First-principles data

| Formula | Space group | Functional | Total magnetic moment per atom [μB/atom] |
|---|---|---|---|
| Pb4Sb3 | R-3m | r2SCAN+rVV10 | 0.0 |